DFT results

| formula | space group | system | functional | remark | formation energy [eV/atom] | observed |
|---|---|---|---|---|---|---|
| RbNaZn3O4 | Cm | - | r²SCAN | - | -1.60 | - |
| trinickel aluminide | Cmmm | - | MS-B86bl | doubtful: it includes the strain energy of another functional's geometry | -0.37 | Ni3Al (Pm-3m): formation enthalpy = -153 kJ/mol, or -0.397 eV/atom (298 K, Knudsen effusion mass spectrometry) |
| InB5AsSb5 | P3m1 | - | OFR2 | - | 0.26 | - |
| Mo2Co5NiAl4 | I4/mmm | - | HSE06 | - | -0.17 | - |
| TaAg4 | C2/m | - | BLYP | doubtful: it includes the strain energy of another functional's geometry | 0.48 | - |
| TiIrSi | Pnma | - | BLYP | doubtful: it includes the strain energy of another functional's geometry | -0.83 | - |
| Li2MgHgN2 | R3m | - | HSE06 | doubtful: it includes the strain energy of another functional's geometry | -0.11 | - |
| Cu3AgGa5 | I-4m2 | - | r²SCAN | - | -0.03 | - |
| GaAl2P2As | P3m1 | - | PBEsol | - | -0.47 | - |
| MgPb4Se4Te | I4mm | - | HSE06 | doubtful: it includes the strain energy of another functional's geometry | -0.67 | - |
| CaIrGaSn | Cmc21 | - | r2SCAN+SOC | doubtful: it includes the strain energy of another functional's geometry | -0.64 | - |
| NbSn2S6 | C2/m | - | LDA | doubtful: it includes the strain energy of another functional's geometry | -0.67 | - |
| K2HgCl4 | C2/m | - | MS1 | - | -1.45 | - |
| WFeNi6 | P4/mmm | - | PBEsol | - | -0.04 | - |
| Ga2Te2ClBr | Cm | - | r2SCAN+rVV10+SOC | - | -0.77 | - |
| Sr6FeCoC8 | P-1 | - | r²SCAN | doubtful | -0.09 | - |
| C14H24Ge2 | C2/m | - | PET-OMAD-S+D3(BJ) (machine-learned potential) | - | -0.04 | - |
| TiNbGaC | Pm | - | PBEsol | - | -0.72 | - |
| Zr2NiAs2 | P63/mmc | - | PBEsol | - | -1.10 | - |
| Ni2Pd4Au3In3 | P3m1 | - | vdW-DF-C09 | doubtful: it includes the strain energy of another functional's geometry | -0.20 | - |
| Zr6O3N | R32 | R32 order with 50% unlike pairs | PBEsol | - | -2.10 | - |
| BaPbSn2O6 | Pmm2 | - | LDA | doubtful: it includes the strain energy of another functional's geometry | -2.13 | - |
| Ba2CaTaSe6 | C2/m | - | HSE06 | doubtful: it includes the strain energy of another functional's geometry | -1.52 | - |
| TlPbIBr2 | Cmc21 | - | revTPSS | doubtful: it includes the strain energy of another functional's geometry | -0.88 | - |